First-principles data

We ran HSE06 hybrid DFT on Bi2O5Ti (space group I4mm) and found that its calculated minimum direct energy gap is 3.50 eV.
We ran r²SCAN+rVV10 on GeMn2O6Pb (space group R3) and found that its calculated minimum direct energy gap is 1.22 eV.